When zirconium replacing aluminum neighboring magnesium replacing aluminum in wurtzite AlN (charge +1, spin 1/2, about Cs symmetry, nucleus: N with 4 Al at 1.89 Å, 2.9 Å from the atom with the most spin) is calculated with DFT-HSE06, the PAW-sphere p spin population of the atom is 0.043 electrons.
We ran DFT-HSE06 on zirconium replacing hafnium neighboring titanium replacing hafnium in monoclinic HfO₂ (charge +1, spin 1/2, about C1 symmetry, nucleus: O with 3 Hf at 2.15 to 2.24 Å and 1 Ti at 2.24 Å, 2.83 Å from the atom with the most spin) and found that its PAW-sphere p spin population of the atom is 0.016 electrons.